Compound	Space group	Method	Hole eff. mass (directional harmonic avg.) [m_0]	Median optical transition energy E_med [eV]
AgScS2	I-42d	DFT (PBEsol)	1.111	4.288